DFT results

* Ru2Sm (P6/mmm, No. 191): GGA-PBE B0 119 GPa
* CoMn2O6H (Pmn21, No. 31): r²SCAN+U cell volume per atom 8.3 Å³ per atom